Relaxed structures from a DFT study of these cases:
- MoCl5 adsorbed on a full inhibitor layer of acetylacetone (enol) (bound by Hacac + OH* → C5H7O2* + H2O; 3.3 per nm²) on amorphous HfO2 with 6.7 OH per nm²
- the reaction O-H* + MoCl5 → O-MoCl4* + HCl at a full inhibitor layer of acetylacetone (enol) (bound by Hacac + OH* → C5H7O2* + H2O; 3.3 per nm²) on amorphous HfO2 with 6.7 OH per nm²
- the reaction [C5H7O2]* + MoCl5 → Cl* + [C5H7O2]MoCl4* at a full inhibitor layer of acetylacetone (enol) (bound by Hacac + OH* → C5H7O2* + H2O; 3.3 per nm²) on amorphous HfO2 with 6.7 OH per nm²
- the reaction MoCl5 → MoCl4* + Cl* at a full inhibitor layer of acetylacetone (enol) (bound by Hacac + OH* → C5H7O2* + H2O; 3.3 per nm²) on amorphous HfO2 with 6.7 OH per nm²
- MoCl5 adsorbed on a full inhibitor layer of acetylacetone (enol) (bound by Hacac + OH* → C5H7O2* + H2O; 3.3 per nm²), less one molecule per cell, on amorphous HfO2 with 6.7 OH per nm²
- the reaction MoCl5 → MoCl4* + Cl* at a full inhibitor layer of acetylacetone (enol) (bound by Hacac + OH* → C5H7O2* + H2O; 3.3 per nm²), less one molecule per cell, on amorphous HfO2 with 6.7 OH per nm²
- the reaction O-H* + MoCl5 → O-MoCl4* + HCl at a full inhibitor layer of acetylacetone (enol) (bound by Hacac + OH* → C5H7O2* + H2O; 3.3 per nm²), less one molecule per cell, on amorphous HfO2 with 6.7 OH per nm²
- the reaction [C5H7O2]* + MoCl5 → Cl* + [C5H7O2]MoCl4* at a full inhibitor layer of acetylacetone (enol) (bound by Hacac + OH* → C5H7O2* + H2O; 3.3 per nm²), less one molecule per cell, on amorphous HfO2 with 6.7 OH per nm²

They can include metastable forms and reference structures, such as a clean host or a free molecule. Learned potentials proposed many of the starting structures, and made any amorphous part.

A slab (C20Cl5H38Hf28MoO67, net moment 1 μB), relaxed in r2SCAN+rVV10 with the first 49 atoms held:
159
Lattice="11.0452 0 0 -0.3012 10.8186 0 0 0 32.5" pbc="T T F"
H 3.936 6.808 6
O 4.147 7.473 6.655
H 0.503 1.544 7.021
H 2.618 3.776 7.005
O 1.034 0.885 7.479
O 1.971 3.436 7.627
H 6.892 8.544 7.691
O 1.544 9.102 7.869
O 9.528 8.735 8.066
Hf 3.057 7.979 8.209
H 4.377 10.627 8.22
O 2.018 6.307 8.3
O 4.565 9.685 8.312
O 6.901 8.257 8.61
Hf -0.088 9.996 8.559
O 10.165 4.413 8.75
Hf 2.333 1.742 8.914
O 4.261 1.958 8.916
Hf 1.026 4.792 8.981
H 6.879 6.044 8.958
O 9.872 0.572 9.287
O 6.962 5.309 9.578
O 7.571 2.533 9.751
Hf 8.725 8.243 9.782
O 1.72 0.124 9.932
Hf 5.617 9.168 10.042
O 1.548 3.061 10.13
Hf 8.717 4.309 10.109
O 3.958 7.954 10.117
Hf 5.618 2.347 10.356
O 9.403 6.454 10.389
O 10.53 9.066 10.431
O 5.564 0.263 10.567
Hf 8.797 1.012 10.78
O 7.66 9.826 10.836
O 0.983 5.385 10.872
O 5.046 4.194 10.951
O 6.887 7.56 10.973
O 9.74 2.813 11.216
Hf 6.206 5.764 11.69
O 1.466 8.172 11.661
Hf 0.733 10.249 11.7
Hf -0.152 6.857 11.828
Hf 0.517 3.438 11.92
O 7.726 4.499 11.956
O 4.279 2.079 12.061
O 6.846 1.814 12.203
Hf 3.387 7.977 12.179
O 5.192 9.052 12.168
O 9.994 0.18 12.221
O 1.027 1.509 12.376
O 4.161 6.144 12.383
O 10.283 5.046 12.571
O 2.796 10.181 12.603
Hf 5.199 0.316 12.692
Hf 4.028 3.946 12.757
O 9.389 8.12 12.767
Hf 7.334 8.676 12.798
O 2.046 4.143 13.195
O 6.788 6.852 13.498
Hf 7.408 3.187 13.608
O 5.765 4.33 13.582
O 6.65 10.429 13.613
O 0.429 9.912 13.705
O 0.406 6.894 13.871
Hf 10.686 1.055 13.952
O 10.948 3.135 14.159
O 8.792 1.741 14.285
O 2.963 8.125 14.304
Hf 10.303 5.134 14.533
O 4.332 0.321 14.599
O 3.776 2.961 14.629
O 8.333 4.75 14.696
Hf 10.077 8.611 14.686
Hf 2.225 10.157 14.695
O 7.944 8.672 14.874
Hf 1.834 3.219 15.042
O 1.461 1.208 15.094
O 6.497 1.862 15.124
Hf 7.868 0.198 15.326
O 9.587 10.51 15.315
Hf 7.558 6.624 15.464
Hf 1.734 7.006 15.478
O 9.645 6.805 15.596
O 0.967 4.993 15.675
H 4.951 6.924 15.652
O 0.925 8.752 15.872
Hf 4.726 1.795 16.006
O 5.611 6.453 16.18
O 5.532 3.714 16.645
H 6.483 3.951 16.614
O 3.161 6.349 16.643
O 5.942 10.326 16.555
O 3.164 0.259 16.832
O 3.006 3.31 16.911
O 7.634 5.161 17.084
H 0.529 0.115 17.27
O 7.909 7.83 17.321
O 8.433 0.851 17.351
H 3.991 9.011 17.437
Hf 4.369 5.131 17.458
H 2.576 3.149 17.764
C 5.864 9.972 17.798
C 2.527 0.366 17.965
H 0.921 9.51 17.986
O 5.088 1.683 18.122
H 5.27 8.007 18.105
C 0.869 10.595 18.089
H 8.834 3.135 18.239
C 8.17 5.128 18.249
C 4.805 8.994 18.157
Cl 0.708 6.536 18.31
C 8.565 7.528 18.364
C 8.094 0.48 18.523
H 9.441 9.463 18.471
C 6.719 10.443 18.779
H 7.239 3.337 18.911
C 8.236 3.788 18.879
C 8.695 6.232 18.877
O 5.417 5.958 19.037
H 0.732 0.025 19.052
C 3.067 0.989 19.088
C 4.358 1.528 19.15
O 3.226 4.51 19.143
H 1.546 7.2 19.076
C 9.235 8.621 19.126
H 4.428 9.144 19.17
H 9.791 1.497 19.363
H 10.15 8.264 19.591
C 8.91 0.952 19.692
H 9.232 6.105 19.807
H 6.534 10.141 19.802
H 8.667 3.827 19.877
H 8.584 8.948 19.939
H 2.495 0.932 20.004
H 9.226 0.11 20.307
H 8.309 1.595 20.337
C 5.251 6.109 20.311
O 2.334 8.036 20.315
H 5.428 2.917 20.354
C 3.232 4.744 20.407
H 6.45 7.854 20.366
C 4.948 1.942 20.457
H 5.724 1.221 20.727
H 1.915 3.163 20.934
H 1.182 4.762 20.871
C 4.234 5.489 21.023
C 6.21 7.009 21.011
C 2.078 4.214 21.181
H 7.148 6.477 21.193
H 4.216 1.958 21.261
Mo 1.855 8.553 21.845
Cl 0.463 10.419 21.761
H 5.807 7.356 21.96
H 4.162 5.674 22.083
Cl -0.112 7.263 22.054
H 2.204 4.34 22.254
Cl 3.63 10.038 22.273
Cl 2.69 7.283 23.586

A slab (C20Cl5H38Hf28MoO67, net moment 1 μB), relaxed in r2SCAN+rVV10 with the first 49 atoms held:
159
Lattice="11.0452 0 0 -0.3012 10.8186 0 0 0 32.5" pbc="T T F"
H 3.936 6.808 6
O 4.147 7.473 6.655
H 0.503 1.544 7.021
H 2.618 3.776 7.005
O 1.034 0.885 7.479
O 1.971 3.436 7.627
H 6.892 8.544 7.691
O 1.544 9.102 7.869
O 9.528 8.735 8.066
Hf 3.057 7.979 8.209
H 4.377 10.627 8.22
O 2.018 6.307 8.3
O 4.565 9.685 8.312
O 6.901 8.257 8.61
Hf -0.088 9.996 8.559
O 10.165 4.413 8.75
Hf 2.333 1.742 8.914
O 4.261 1.958 8.916
Hf 1.026 4.792 8.981
H 6.879 6.044 8.958
O 9.872 0.572 9.287
O 6.962 5.309 9.578
O 7.571 2.533 9.751
Hf 8.725 8.243 9.782
O 1.72 0.124 9.932
Hf 5.617 9.168 10.042
O 1.548 3.061 10.13
Hf 8.717 4.309 10.109
O 3.958 7.954 10.117
Hf 5.618 2.347 10.356
O 9.403 6.454 10.389
O 10.53 9.066 10.431
O 5.564 0.263 10.567
Hf 8.797 1.012 10.78
O 7.66 9.826 10.836
O 0.983 5.385 10.872
O 5.046 4.194 10.951
O 6.887 7.56 10.973
O 9.74 2.813 11.216
Hf 6.206 5.764 11.69
O 1.466 8.172 11.661
Hf 0.733 10.249 11.7
Hf -0.152 6.857 11.828
Hf 0.517 3.438 11.92
O 7.726 4.499 11.956
O 4.279 2.079 12.061
O 6.846 1.814 12.203
Hf 3.387 7.977 12.179
O 5.192 9.052 12.168
O 10.091 0.276 12.239
O 0.912 1.426 12.341
O 4.181 6.144 12.358
O 10.273 5.045 12.554
O 2.781 10.196 12.577
Hf 5.209 0.321 12.695
Hf 4.043 3.955 12.837
O 9.399 8.156 12.754
Hf 7.334 8.669 12.796
O 2.046 4.016 13.154
O 6.783 6.843 13.492
Hf 7.43 3.162 13.618
O 5.798 4.304 13.627
O 6.7 10.439 13.567
O 0.427 9.902 13.705
O 0.4 6.872 13.863
O -0.055 3.147 14.065
Hf 10.771 1.07 14.152
O 8.829 1.714 14.307
O 3.062 8.109 14.265
Hf 10.259 5.102 14.536
O 4.408 0.193 14.608
O 3.772 2.815 14.661
O 8.298 4.728 14.735
Hf 10.132 8.576 14.699
Hf 2.257 10.113 14.681
O 1.669 1.187 14.889
O 7.939 8.679 14.858
O 6.518 1.817 15.102
Hf 1.842 3.304 15.149
O 3.297 5.347 15.159
Hf 7.895 0.16 15.316
H 4.962 7.051 15.279
Hf 7.53 6.645 15.434
Hf 1.847 6.855 15.361
O 9.618 10.458 15.362
O 9.579 6.791 15.562
O 0.828 5.06 15.729
O 0.975 8.647 15.807
Hf 4.756 1.726 15.979
O 5.464 6.683 16.028
O 5.968 10.269 16.535
O 5.489 3.692 16.606
H 6.436 3.928 16.642
O 3.171 0.221 16.829
Cl 0.022 2.386 16.864
Hf 4.197 5.217 16.875
O 2.974 3.393 17.039
O 7.414 5.262 17.088
H 4.126 8.814 17.239
O 8.38 0.797 17.341
O 2.703 6.683 17.295
O 7.901 7.857 17.293
H 0.294 10.572 17.356
H 2.43 3.164 17.805
C 5.888 9.889 17.764
C 2.559 0.29 17.97
H 8.963 3.251 17.989
O 5.111 1.635 18.116
C 4.782 8.949 18.092
H 1.217 9.275 18.084
C 8.083 5.139 18.179
H 2.411 6.857 18.204
C 1.001 10.344 18.154
C 8.594 7.518 18.295
H 9.511 9.443 18.328
H 5.216 7.983 18.352
C 8.09 0.395 18.511
H 7.326 3.199 18.614
C 8.267 3.755 18.67
C 8.658 6.219 18.816
C 6.747 10.317 18.763
Cl 0.62 4.759 18.924
C 9.459 8.551 18.944
O 4.58 5.4 19.023
H 4.215 9.299 18.956
C 3.071 0.973 19.071
C 4.367 1.499 19.129
H 10.461 8.139 19.083
H 0.549 10.573 19.117
H 9.816 1.399 19.288
C 8.92 0.903 19.656
H 8.688 3.731 19.672
H 9.235 6.046 19.711
H 6.579 9.968 19.774
H 9.087 8.802 19.939
H 2.493 0.949 19.985
C 5.01 5.87 20.122
O 2.245 6.847 20.114
H 6.504 4.339 20.245
H 9.189 0.085 20.325
H 8.35 1.615 20.255
H 6.008 1.914 20.426
C 4.92 1.916 20.456
H 4.578 2.933 20.667
C 3.196 7.477 20.731
C 6.146 5.186 20.816
C 4.496 7.018 20.766
H 2.193 9.34 20.845
Mo 0.932 5.417 21.039
H 6.968 5.885 20.98
H 4.558 1.281 21.265
H 5.157 7.49 21.484
C 2.821 8.715 21.483
H 5.807 4.853 21.8
H 3.697 9.275 21.807
Cl 10.49 3.828 21.877
Cl 10.801 7.136 21.947
Cl 2.692 4.554 22.174
H 2.216 8.456 22.355

A slab (C20Cl5H38Hf28MoO67, net moment 1 μB), relaxed in r2SCAN+rVV10 with the first 49 atoms held:
159
Lattice="11.0452 0 0 -0.3012 10.8186 0 0 0 32.5" pbc="T T F"
H 3.936 6.808 6
O 4.147 7.473 6.655
H 0.503 1.544 7.021
H 2.618 3.776 7.005
O 1.034 0.885 7.479
O 1.971 3.436 7.627
H 6.892 8.544 7.691
O 1.544 9.102 7.869
O 9.528 8.735 8.066
Hf 3.057 7.979 8.209
H 4.377 10.627 8.22
O 2.018 6.307 8.3
O 4.565 9.685 8.312
O 6.901 8.257 8.61
Hf -0.088 9.996 8.559
O 10.165 4.413 8.75
Hf 2.333 1.742 8.914
O 4.261 1.958 8.916
Hf 1.026 4.792 8.981
H 6.879 6.044 8.958
O 9.872 0.572 9.287
O 6.962 5.309 9.578
O 7.571 2.533 9.751
Hf 8.725 8.243 9.782
O 1.72 0.124 9.932
Hf 5.617 9.168 10.042
O 1.548 3.061 10.13
Hf 8.717 4.309 10.109
O 3.958 7.954 10.117
Hf 5.618 2.347 10.356
O 9.403 6.454 10.389
O 10.53 9.066 10.431
O 5.564 0.263 10.567
Hf 8.797 1.012 10.78
O 7.66 9.826 10.836
O 0.983 5.385 10.872
O 5.046 4.194 10.951
O 6.887 7.56 10.973
O 9.74 2.813 11.216
Hf 6.206 5.764 11.69
O 1.466 8.172 11.661
Hf 0.733 10.249 11.7
Hf -0.152 6.857 11.828
Hf 0.517 3.438 11.92
O 7.726 4.499 11.956
O 4.279 2.079 12.061
O 6.846 1.814 12.203
Hf 3.387 7.977 12.179
O 5.192 9.052 12.168
O 10.067 0.247 12.228
O 0.951 1.446 12.348
O 4.191 6.149 12.359
O 10.264 5.04 12.587
O 2.778 10.201 12.583
Hf 5.198 0.322 12.698
Hf 4.028 3.958 12.848
O 9.411 8.163 12.751
Hf 7.354 8.684 12.77
O 2.027 4.025 13.161
O 6.843 6.836 13.466
O 6.705 10.442 13.541
Hf 7.424 3.157 13.604
O 5.796 4.307 13.633
O 0.431 9.896 13.702
O 0.397 6.876 13.857
Hf 10.762 1.067 14.089
O -0.062 3.137 14.139
O 3.097 8.114 14.248
O 8.828 1.727 14.287
O 4.415 0.139 14.625
O 3.745 2.753 14.608
Hf 10.234 5.089 14.57
Hf 10.143 8.578 14.699
Hf 2.242 10.107 14.695
O 7.941 8.7 14.84
O 8.247 4.709 14.882
O 1.609 1.172 14.966
O 6.484 1.776 15.055
O 3.355 5.308 15.091
H 4.847 7.324 15.079
Hf 1.856 3.311 15.186
Hf 7.897 0.161 15.286
Hf 1.895 6.82 15.301
Hf 7.493 6.699 15.413
O 9.626 10.475 15.353
O 9.55 6.796 15.537
O 0.843 5.089 15.707
O 5.379 6.941 15.799
O 1.002 8.613 15.798
Hf 4.712 1.697 15.967
H 6.484 3.682 16.317
O 5.542 3.604 16.493
O 6.088 10.204 16.604
Hf 4.45 5.303 16.73
O 3.184 0.17 16.829
O 3.13 3.391 16.986
O 8.399 1.033 17.233
Cl 0.234 2.631 17.155
O 6.794 5.643 17.213
O 2.8 6.648 17.197
O 8.063 7.941 17.279
H 0.281 10.736 17.357
H 4.272 8.87 17.672
H 2.573 3.207 17.755
C 6.15 9.875 17.847
C 2.585 0.232 17.978
H 1.09 9.309 17.967
O 5.161 1.53 18.106
H 7.869 3.255 18.138
H 2.429 6.803 18.069
C 0.97 10.383 18.128
C 7.498 5.316 18.272
C 8.604 7.493 18.321
C 5.131 8.902 18.339
C 8.279 0.577 18.41
H 5.583 7.905 18.356
H 9.697 9.31 18.528
C 7.079 10.377 18.741
H 6.314 3.634 18.848
C 7.355 3.945 18.819
C 8.383 6.198 18.834
O 4.477 5.345 18.874
C 9.583 8.363 19.045
C 3.166 0.808 19.105
C 4.492 1.263 19.144
H 9.821 1.898 19.105
H 10.546 7.842 19.074
H 0.55 10.583 19.111
H 4.828 9.149 19.357
C 9.116 1.173 19.504
H 3.479 7.576 19.565
H 8.927 5.887 19.714
H 7.823 3.874 19.799
H 7.053 10.022 19.764
C 3.801 5.516 19.94
H 9.657 0.379 20.026
H 2.62 0.736 20.036
Cl 0.326 4.504 19.954
H 9.277 8.527 20.081
C 3.184 6.754 20.201
H 8.481 1.649 20.254
C 5.182 1.348 20.475
H 6.001 2.064 20.451
H 3.162 3.573 20.48
H 5.614 0.368 20.693
H 2.327 9.151 20.721
C 3.787 4.372 20.893
H 4.806 3.99 20.954
C 2.252 7.047 21.196
H 0.726 8.534 21.206
H 4.484 1.586 21.276
C 1.802 8.463 21.382
H 3.414 4.635 21.877
O 1.74 6.168 21.973
Mo 0.025 5.015 22.126
Cl 9.184 3.672 22.296
H 1.962 8.752 22.423
Cl 9.896 6.877 22.639
Cl 1.156 3.847 23.689

A slab (C20H38Hf28O67), relaxed in r2SCAN+rVV10 with the first 49 atoms held:
153
Lattice="11.0452 0 0 -0.3012 10.8186 0 0 0 30" pbc="T T F"
H 3.936 6.808 6
O 4.147 7.473 6.655
H 0.503 1.544 7.021
H 2.618 3.776 7.005
O 1.034 0.885 7.479
O 1.971 3.436 7.627
H 6.892 8.544 7.691
O 1.544 9.102 7.87
O 9.528 8.735 8.066
Hf 3.057 7.979 8.209
H 4.377 10.627 8.22
O 2.018 6.307 8.3
O 4.565 9.685 8.312
O 6.901 8.257 8.61
Hf -0.088 9.996 8.559
O 10.165 4.413 8.75
Hf 2.333 1.742 8.914
O 4.261 1.958 8.916
Hf 1.026 4.792 8.981
H 6.879 6.044 8.958
O 9.872 0.572 9.287
O 6.962 5.309 9.578
O 7.571 2.533 9.751
Hf 8.725 8.243 9.782
O 1.72 0.124 9.932
Hf 5.617 9.168 10.042
O 1.548 3.061 10.13
Hf 8.717 4.309 10.109
O 3.958 7.954 10.117
Hf 5.618 2.347 10.356
O 9.403 6.454 10.389
O 10.53 9.066 10.431
O 5.564 0.263 10.567
Hf 8.797 1.012 10.78
O 7.66 9.826 10.836
O 0.983 5.385 10.872
O 5.046 4.194 10.951
O 6.887 7.56 10.973
O 9.74 2.813 11.216
Hf 6.206 5.764 11.69
O 1.466 8.172 11.661
Hf 0.733 10.249 11.7
Hf -0.152 6.857 11.828
Hf 0.517 3.438 11.92
O 7.726 4.499 11.956
O 4.279 2.079 12.061
O 6.846 1.814 12.203
Hf 3.387 7.977 12.179
O 5.192 9.052 12.168
O 10.001 0.18 12.23
O 1.022 1.508 12.368
O 4.192 6.157 12.358
O 10.26 5.041 12.606
O 2.794 10.19 12.61
Hf 5.177 0.317 12.692
Hf 4.029 3.963 12.799
O 9.419 8.132 12.767
Hf 7.369 8.705 12.759
O 2.031 4.129 13.154
O 6.85 6.857 13.472
Hf 7.409 3.17 13.588
O 5.779 4.337 13.608
O 6.677 10.449 13.554
O 0.446 9.912 13.708
O 0.403 6.85 13.885
Hf 10.749 1.075 13.973
O 8.827 1.763 14.23
O -0.059 3.149 14.205
O 3.057 8.104 14.271
O 3.753 2.759 14.528
O 4.406 0.148 14.648
Hf 10.22 5.112 14.585
Hf 10.128 8.604 14.695
Hf 2.228 10.111 14.714
O 7.939 8.718 14.846
O 8.232 4.734 14.904
O 1.523 1.219 15.103
O 6.472 1.818 15.065
Hf 1.882 3.334 15.062
H 4.826 7.359 15.127
Hf 7.91 0.209 15.248
O 3.291 5.287 15.192
Hf 1.865 6.825 15.34
O 9.622 10.509 15.323
Hf 7.482 6.725 15.422
O 9.547 6.82 15.55
O 0.795 5.008 15.821
O 5.377 6.956 15.821
O 0.971 8.629 15.81
Hf 4.673 1.732 15.947
H 6.434 3.708 16.297
O 5.495 3.649 16.5
O 6.283 10.319 16.749
Hf 4.426 5.355 16.792
O 3.214 0.134 16.85
O 3.036 3.176 16.9
O 8.563 1.311 17.076
O 2.874 6.855 17.171
O 6.728 5.695 17.303
O 8.066 7.941 17.313
H 0.562 0.065 17.43
H 2.691 2.949 17.77
H 1.028 9.378 17.784
C 2.597 0.239 17.983
H 2.689 7.218 18.045
C 6.421 10.133 18.013
O 5.146 1.589 18.098
C 0.971 10.413 18.122
H 4.467 9.338 18.239
C 8.51 0.976 18.294
C 7.443 5.36 18.348
C 8.693 7.45 18.285
H 5.76 8.155 18.314
H 7.008 3.269 18.475
C 5.47 9.161 18.63
H 9.646 9.318 18.621
H 1.359 4.638 18.703
O 4.073 5.164 18.844
C 8.498 6.133 18.769
H 10.689 7.88 18.79
C 7.363 10.793 18.796
H 9.531 2.748 18.899
C 9.698 8.3 18.991
C 3.14 0.888 19.089
C 4.443 1.414 19.129
C 7.03 4.154 19.112
H 0.606 10.469 19.145
H 10.424 1.259 19.161
C 9.432 1.713 19.227
H 6.005 4.3 19.458
C 3.059 5.541 19.59
H 9.079 5.811 19.623
C 1.904 4.594 19.655
H 5.473 9.215 19.719
H 2.281 3.574 19.778
H 7.394 10.569 19.854
H 2.582 0.841 20.015
H 7.683 3.991 19.967
H 4.003 7.332 20.099
H 9.577 8.268 20.076
C 3.085 6.764 20.211
H 9.104 1.672 20.265
H 6.116 1.782 20.399
C 5.029 1.784 20.46
H 1.217 4.854 20.455
H 4.704 2.796 20.721
H 2.808 9.388 20.805
C 2.023 7.383 20.984
H 4.688 1.112 21.248
O 0.898 6.922 21.162
C 2.387 8.734 21.575
H 1.506 9.195 22.016
H 3.156 8.611 22.342

A slab (C15Cl5H32Hf28MoO66, net moment 1 μB), relaxed in r2SCAN+rVV10 with the first 49 atoms held:
147
Lattice="11.0452 0 0 -0.3012 10.8186 0 0 0 32.5" pbc="T T F"
H 3.936 6.808 6
O 4.147 7.473 6.655
H 0.503 1.544 7.021
H 2.618 3.776 7.005
O 1.034 0.885 7.479
O 1.971 3.436 7.627
H 6.892 8.544 7.691
O 1.544 9.102 7.869
O 9.528 8.735 8.066
Hf 3.057 7.979 8.209
H 4.377 10.627 8.22
O 2.018 6.307 8.3
O 4.565 9.685 8.312
O 6.901 8.257 8.61
Hf -0.088 9.996 8.559
O 10.165 4.413 8.75
Hf 2.333 1.742 8.914
O 4.261 1.958 8.916
Hf 1.026 4.792 8.981
H 6.879 6.044 8.958
O 9.872 0.572 9.287
O 6.962 5.309 9.578
O 7.571 2.533 9.751
Hf 8.725 8.243 9.782
O 1.72 0.124 9.932
Hf 5.617 9.168 10.042
O 1.548 3.061 10.13
Hf 8.717 4.309 10.109
O 3.958 7.954 10.117
Hf 5.618 2.347 10.356
O 9.403 6.454 10.389
O 10.53 9.066 10.431
O 5.564 0.263 10.567
Hf 8.797 1.012 10.78
O 7.66 9.826 10.836
O 0.983 5.385 10.872
O 5.046 4.194 10.951
O 6.887 7.56 10.973
O 9.74 2.813 11.216
Hf 6.206 5.764 11.69
O 1.466 8.172 11.661
Hf 0.733 10.249 11.7
Hf -0.152 6.857 11.828
Hf 0.517 3.438 11.92
O 7.726 4.499 11.956
O 4.279 2.079 12.061
O 6.846 1.814 12.203
Hf 3.387 7.977 12.179
O 5.192 9.052 12.168
O 10.018 0.2 12.239
O 1.007 1.481 12.366
O 4.182 6.154 12.377
O 10.294 5.04 12.592
O 2.791 10.205 12.601
Hf 5.136 0.318 12.689
Hf 4.06 3.937 12.824
O 9.415 8.126 12.771
Hf 7.357 8.669 12.759
O 2.065 4.086 13.145
O 6.799 6.862 13.482
O 6.676 10.456 13.489
Hf 7.422 3.195 13.597
O 5.8 4.373 13.598
O 0.438 9.923 13.724
O 0.398 6.863 13.908
Hf 10.765 1.08 14.019
O -0.035 3.153 14.183
O 8.847 1.767 14.278
O 2.998 8.11 14.261
O 3.844 2.764 14.601
Hf 10.259 5.143 14.58
O 4.407 0.162 14.659
O 8.297 4.757 14.745
Hf 10.124 8.609 14.718
Hf 2.236 10.104 14.741
O 7.936 8.742 14.823
O 6.519 1.918 15.039
Hf 7.861 0.175 15.134
O 1.529 1.227 15.09
Hf 1.931 3.334 15.064
H 5.031 6.277 15.082
O 3.22 5.243 15.311
Hf 7.492 6.657 15.443
Hf 1.872 6.839 15.389
O 9.595 10.534 15.394
O 9.552 6.853 15.61
O 0.787 4.984 15.839
O 0.962 8.647 15.84
O 5.476 6.331 15.945
Hf 4.825 1.672 16.049
O 6.488 0.001 16.636
H 6.461 3.925 16.803
O 3.148 0.088 16.866
O 3.048 3.078 16.909
O 5.531 3.644 16.864
H 6.027 9.959 17.04
Hf 4.121 5.099 17.108
H 0.48 0.273 17.18
O 7.696 5.284 17.167
O 7.434 7.962 17.209
O 2.812 6.837 17.267
H 2.667 2.913 17.783
H 0.693 9.554 17.787
C 2.452 0.277 17.943
H 2.653 7.389 18.037
C 0.742 10.624 17.993
O 5.067 1.498 18.242
C 8.269 5.445 18.291
C 8.135 7.887 18.269
H 9.151 9.735 18.365
H 9.278 3.593 18.529
O 5.187 6.129 18.7
C 8.622 6.692 18.807
O 3.063 4.501 18.917
H 0.586 0.038 18.953
C 8.418 9.185 18.965
H 7.518 9.803 18.998
C 2.96 0.908 19.08
H 7.627 3.6 19.128
C 8.542 4.195 19.071
C 4.286 1.371 19.216
H 9.158 6.733 19.743
Cl 0.82 7.396 19.766
C 4.971 6.363 19.933
H 2.323 0.926 19.953
H 5.91 8.26 20.008
H 8.817 9.044 19.969
H 8.916 4.402 20.073
C 3.055 4.848 20.148
C 4.817 1.742 20.567
H 5.093 2.8 20.56
H 1.012 4.471 20.572
C 5.865 7.352 20.61
C 3.961 5.749 20.69
H 6.88 6.952 20.66
H 5.73 1.174 20.755
H 2.087 3.137 20.952
C 1.99 4.224 20.994
Cl 3.037 9.269 21.139
H 4.105 1.548 21.367
H 5.517 7.596 21.611
H 3.87 6.014 21.733
Mo 0.954 8.424 21.766
Cl 0.123 10.51 21.906
H 2.032 4.554 22.029
Cl 9.907 7.528 22.32
Cl 1.873 7.386 23.532

A slab (C15Cl5H32Hf28MoO66, net moment 1 μB), relaxed in r2SCAN+rVV10 with the first 49 atoms held:
147
Lattice="11.0452 0 0 -0.3012 10.8186 0 0 0 32.5" pbc="T T F"
H 3.936 6.808 6
O 4.147 7.473 6.655
H 0.503 1.544 7.021
H 2.618 3.776 7.005
O 1.034 0.885 7.479
O 1.971 3.436 7.627
H 6.892 8.544 7.691
O 1.544 9.102 7.869
O 9.528 8.735 8.066
Hf 3.057 7.979 8.209
H 4.377 10.627 8.22
O 2.018 6.307 8.3
O 4.565 9.685 8.312
O 6.901 8.257 8.61
Hf -0.088 9.996 8.559
O 10.165 4.413 8.75
Hf 2.333 1.742 8.914
O 4.261 1.958 8.916
Hf 1.026 4.792 8.981
H 6.879 6.044 8.958
O 9.872 0.572 9.287
O 6.962 5.309 9.578
O 7.571 2.533 9.751
Hf 8.725 8.243 9.782
O 1.72 0.124 9.932
Hf 5.617 9.168 10.042
O 1.548 3.061 10.13
Hf 8.717 4.309 10.109
O 3.958 7.954 10.117
Hf 5.618 2.347 10.356
O 9.403 6.454 10.389
O 10.53 9.066 10.431
O 5.564 0.263 10.567
Hf 8.797 1.012 10.78
O 7.66 9.826 10.836
O 0.983 5.385 10.872
O 5.046 4.194 10.951
O 6.887 7.56 10.973
O 9.74 2.813 11.216
Hf 6.206 5.764 11.69
O 1.466 8.172 11.661
Hf 0.733 10.249 11.7
Hf -0.152 6.857 11.828
Hf 0.517 3.438 11.92
O 7.726 4.499 11.956
O 4.279 2.079 12.061
O 6.846 1.814 12.203
Hf 3.387 7.977 12.179
O 5.192 9.052 12.168
O 10.018 0.2 12.24
O 1.003 1.482 12.363
O 4.182 6.155 12.379
O 10.292 5.041 12.592
O 2.791 10.205 12.602
Hf 5.139 0.319 12.688
Hf 4.059 3.936 12.825
O 9.416 8.128 12.771
Hf 7.359 8.67 12.757
O 2.064 4.086 13.147
O 6.802 6.861 13.479
O 6.68 10.456 13.486
Hf 7.422 3.194 13.596
O 5.8 4.372 13.599
O 0.44 9.924 13.725
O 0.396 6.863 13.907
Hf 10.767 1.081 14.02
O -0.035 3.154 14.184
O 8.848 1.769 14.277
O 2.997 8.112 14.263
O 3.842 2.766 14.605
Hf 10.259 5.141 14.579
O 4.41 0.165 14.654
O 8.294 4.761 14.746
Hf 10.125 8.611 14.718
Hf 2.239 10.109 14.742
O 7.937 8.739 14.822
O 6.522 1.916 15.044
Hf 7.862 0.176 15.132
O 1.528 1.229 15.091
Hf 1.93 3.335 15.07
H 5.034 6.292 15.066
O 3.219 5.248 15.313
Hf 7.495 6.66 15.438
Hf 1.866 6.839 15.387
O 9.595 10.533 15.392
O 9.554 6.853 15.613
O 0.785 4.985 15.838
O 0.961 8.647 15.841
O 5.474 6.347 15.932
Hf 4.824 1.673 16.051
O 6.189 10.805 16.631
O 5.532 3.653 16.849
H 6.462 3.926 16.777
O 3.168 0.096 16.861
O 3.045 3.092 16.918
H 6.025 9.936 17.017
Hf 4.131 5.11 17.102
H 0.501 0.322 17.233
O 7.68 5.283 17.166
O 7.453 7.97 17.207
O 2.77 6.815 17.284
H 0.71 9.568 17.743
H 2.682 2.916 17.797
C 2.487 0.27 17.954
H 2.647 7.405 18.031
C 0.774 10.624 18.008
O 5.095 1.511 18.233
C 8.185 5.431 18.323
C 8.113 7.882 18.289
H 9.279 9.629 18.458
H 9.144 3.561 18.625
O 5.17 6.231 18.646
C 8.529 6.673 18.861
H 7.595 9.871 18.889
O 3.154 4.488 18.951
C 8.43 9.174 18.98
H 0.338 10.81 18.988
C 3.009 0.873 19.095
H 7.456 3.599 19.111
C 8.385 4.177 19.117
C 4.329 1.352 19.216
H 5.753 8.503 19.731
C 4.89 6.57 19.841
H 8.982 6.702 19.841
Cl 0.684 7.445 19.826
H 2.393 0.858 19.981
H 8.7 9.036 20.026
H 8.695 4.377 20.141
C 3.094 4.931 20.149
C 5.693 7.679 20.444
C 4.874 1.711 20.566
H 5.033 2.793 20.604
H 1.084 4.453 20.633
C 3.895 5.962 20.621
H 6.713 7.332 20.622
H 5.851 1.242 20.691
H 2.242 3.191 21.019
C 2.085 4.272 21.036
H 4.217 1.409 21.378
H 5.264 8.03 21.379
H 3.754 6.309 21.635
Cl 2.701 9.369 21.578
Mo 0.642 8.314 21.887
H 2.129 4.634 22.061
Cl 10.717 10.337 22.095
Cl 9.62 7.303 22.322
Cl 1.487 7.241 23.673
